Computed values

Cu2CrV3S8 (space group R-3m) / r2SCAN+rVV10 / crystallographic density Dx 4.14 g cm⁻³ / energy relative to competing phases 0 meV atom⁻¹ / cohesion energy 4.66 eV per atom / Fermi-level density of states 0.33 per eV per atom
CuGa2O4 (space group Pmma) / r2SCAN+U / crystallographic density Dx 6.16 g cm⁻³ [observed: CuGa2O4 (spinel, Fd-3m): density = 6.17 g/cm³ (X-ray density)]
Nb7Ge (space group Pmna) / r²SCAN / crystallographic density Dx 8.48 g cm⁻³ / energy relative to competing phases 5 meV atom⁻¹ / cohesion energy 6.30 eV per atom / Fermi-level density of states 0.87 per eV per atom
Mg10Ge3O16 (space group R-3m), treated as non-magnetic / r²SCAN / crystallographic density Dx 4.14 g cm⁻³ / cohesion energy 5.24 eV per atom
YbZnCl5 (space group C2/m) / r²SCAN / crystallographic density Dx 3.51 g cm⁻³ / cohesion energy 3.34 eV per atom
Y2CoTi2N5 (space group Cm) / r²SCAN / crystallographic density Dx 5.92 g cm⁻³ / energy relative to competing phases 46 meV atom⁻¹ / cohesion energy 6.18 eV per atom / Fermi-level density of states 0.01 per eV per atom
Nb2FeCo (space group P4/nmm) / r²SCAN / crystallographic density Dx 8.46 g cm⁻³ / energy relative to competing phases 237 meV atom⁻¹ / cohesion energy 5.44 eV per atom / Fermi-level density of states 0.95 per eV per atom
SrIrAs (space group I4_1md) / r²SCAN / crystallographic density Dx 8.66 g cm⁻³ / energy relative to competing phases 77 meV atom⁻¹ / cohesion energy 4.75 eV per atom / Fermi-level density of states 0.48 per eV per atom
Cu2MgSiTe4 (space group I-42m) / r²SCAN / crystallographic density Dx 5.15 g cm⁻³ / energy relative to competing phases 24 meV atom⁻¹ / cohesion energy 3.25 eV per atom
LaCrNbO7 (space group P2_1/c), treated as non-magnetic / r2SCAN+rVV10 / crystallographic density Dx 4.31 g cm⁻³ / cohesion energy 6.25 eV per atom
CrWO2Cl4 (space group C2/m) / r2SCAN+U+rVV10 / crystallographic density Dx 4.47 g cm⁻³ / energy relative to competing phases 66 meV atom⁻¹
AlTiTaN4 (space group Imma) / r²SCAN / crystallographic density Dx 6.73 g cm⁻³ / cohesion energy 6.45 eV per atom / Fermi-level density of states 0.045 per eV per atom